Q: What does MACE-MPA-0+D3(BJ) (machine-learned potential) give for a neutral vacant nitrogen site (site 1 of 2) in monoclinic As2Ga5N2P [Cm] (30 atoms per supercell, pure elements as reference)?
A: The E_form is 1.13 eV.

Task: estimate the DFT-PBEsol result for Ir3Co [R-3m].
Answer: volume per atom 13.3 A^3/atom

Task: estimate the MVS result for a neutral vacant sulfur site (next to 2 Mo and 1 Ta) in orthorhombic MoS8Ta2Zr [Pmm2] (24-atom supercell) (remark: doubtful: the cells may be in different spin or electronic states, so their differences needn't come from the stated change).
Answer: average DOS within approximately ±0.4 eV of the Fermi level 0.449 states/eV per atom, net magnetic moment of the simulation cell (spin only) 0.049 μB and maximum local spin moment 0.021 μB

Task: estimate the HISS result for the (11-20) surface of rhombohedral Ag2Al2Cu [R3m] (d_slab = 4.3 Å).
Answer: vacuum work function 4.15 eV

Task: estimate the r2SCAN+D3(BJ)-ATM result for a hafnium dopant on a strontium site (11-fold site) in hexagonal Bi2PtSr6 [P-62m] (substituted fraction x = 1/18).
Answer: average DOS within approximately ±0.4 eV of the Fermi level 0.569 states/eV per atom

Q: What does DFT-HSE06 give for a neutral Bi vacancy (6-fold site) in ScBi3O6 [P21/c] (40-atom cell)?
A: The calculated largest gap near EF is 1.921 eV and the calculated energy of the lowest unoccupied state relative to the highest occupied state is 0.000 eV.

Q: What does SG4 give for the (0 0 1) surface of inverse perovskite Ba3OSi (d_slab = 11.1 Å) (remark: doubtful: it includes the strain energy of another functional's geometry)?
A: The surface energy γ is 0.47 J m-2.

Task: estimate the DFT-PBEsol result for orthorhombic Hf2O8TiW [Imm2] (remark: without LO-TO splitting).
Answer: highest optical phonon frequency at Γ 760 cm⁻¹

Task: estimate the PET-OMat-S (machine-learned potential) result for a neutral carbon interstitial defect in rhombohedral GeS3Se3Y8 [R-3m] (30 atoms per supercell, pure elements as reference).
Answer: E_form -1.15 eV

Q: What does optB88-vdW give for orthorhombic ordered LaPdSi1.5Ge0.5 [Amm2]?
A: The average DOS within approximately ±0.4 eV of the Fermi level is 0.410 states/eV per atom.

Task: estimate the HISS+SOC result for the (100) surface of InGa4AsSb4 [Imm2] (6.5 Å film).
Answer: E_vac − E_VBM 5.23 eV

Task: estimate the DFT-HSE06 result for the (100) surface of CuGaAl [P4/nmm] (10.2 Å film).
Answer: calculated band gap 0.00 eV

Q: What does DFT-PBEsol give for the (1 0 0) surface of tetragonal HI2K [I4/mcm] (d_slab = 3.9 Å)?
A: The E_vac − E_VBM is 6.38 eV.

Q: What does DFT-PBEsol give for tetragonal Se4Ti5 [I4/m]?
A: The average DOS within approximately ±0.2 eV of the Fermi level is 0.721 states/eV per atom.

Q: What does DFT-PBEsol give for Lu substituting for Y in Ba2YB2O6Cl [P21/m] (1 in 4)?
A: The substitution energy E_sub is 0.21 eV.

Task: estimate the DFT-HSE06 result for the (10-11) surface of ZrTa2Ir2Ga2 [R-3m] (11.1 Å film).
Answer: average DOS within approximately ±0.2 eV of the Fermi level 0.530 states/eV per atom

Task: estimate the DFT-HSE06 result for monoclinic Bi2Ca3EuSb4 [Cm].
Answer: net magnetic moment μ 0.69 Bohr magnetons per atom

Q: What does MS-B86bl give for a bromine dopant on an oxygen site (1-fold site) in α-O5V2 (substituted fraction x = 1/20) (remark: doubtful: it includes the strain energy of another functional's geometry)?
A: The substitution energy E_sub is 1.55 eV.

Q: What does PBEsol+SOC give for a silver dopant on a cadmium site in rhombohedral CdO4U (substituted fraction x = 1/4)?
A: The net magnetic moment of the simulation cell (spin only) is 0.962 μB, the maximum local spin moment is 0.370 μB and the largest orbital moment magnitude on any atom is 0.008 μB.

Q: What does DFT-PBEsol give for Ga substituting for Si in NaAlSi [P4/nmm] (1 in 8) (remark: doubtful)?
A: The substitution energy E_sub is 0.12 eV.

Task: estimate the DFT-HSE06 result for the (0 0 1) surface of orthorhombic ordered Rb0.5Li0.5Br [Immm] (d_slab = 7.7 Å).
Answer: surface energy γ 0.21 J m-2

Task: estimate the vdW-DF3-opt1 result for a neutral Zn-on-La antisite in LaAg2Zn [R-3m] (32-atom cell).
Answer: average DOS within approximately ±0.4 eV of the Fermi level 0.589 states/eV per atom

Q: What does vdW-DF-cx give for a two-dimensional crystal of triclinic Cl2PtTe [P-1] (4 ML)?
A: The electron affinity is 5.65 eV.

Task: estimate the DFT-PBEsol result for tetragonal Ag4Al [I4/m].
Answer: volume per atom 16.3 A^3/atom